* intermetallic Sc$_3$Pd$_4$Sn$_4$ (space group Immm): r²SCAN Sn 5p orbital occupancy per atom 3.0, band center ε_5p − E$_F$ of occupied Sn states -2.91 eV
* I6KRb2Sc (space group Fm-3m): r2SCAN + spin-orbit coupling spin-orbit-induced spin splitting in the valence band 0.00 meV, valence-band spin-splitting constant 0.00 eV Å, spin splitting Δ$_{CB}$ 0.00 meV, CB spin-splitting coefficient α 0.00 eV Å
* V2CAs (space group P63/mmc): r²SCAN interband imaginary permittivity ε″ at 0.5 eV 44, interband imaginary permittivity ε″ at 0.75 eV 46, interband imaginary permittivity ε″ at 1 eV 54, interband imaginary permittivity ε″ at 1.25 eV 38, interband imaginary permittivity ε″ at 1.5 eV 31, interband imaginary permittivity ε″ at 2 eV 20
* lanthanum beryllium thorium nitride LaBeThN$_3$ (space group P2$_1$/m): r²SCAN shortest Be–N distance 1.66 Å, shortest Th–N distance 2.40 Å, shortest La–N distance 2.53 Å
* Cs3NaAg2P2 (space group Pm): r2SCAN+rVV10 ΔE$_{hull}$ 54 meV per atom, atomisation energy per atom 2.49 eV per atom, calculated density 4.52 g/cm³
* intermetallic NiPd$_4$Cu (space group P4/mmm): r²SCAN PDOS(E$_F$) of nickel 3d orbitals per eV per atom of Ni 0.95, PDOS(E$_F$) of palladium 4d orbitals per eV per atom of Pd 0.57, PDOS(E$_F$) of copper 3d orbitals per eV per atom of Cu 0.24
* cesium rubidium mercury chloride CsRbHg$_2$Cl$_6$ (space group C2/c): r2SCAN+rVV10 average volume per atom 38.0 Å³/atom
* Cs$_2$LiIrC$_6$N$_6$ (space group Fm$\bar{3}$m), 193Ir Mössbauer spectrum: r²SCAN Ir Mössbauer isomer shift with respect to iridium metal 0.35 mm/s, quadrupolar splitting for Ir 0.00 mm/s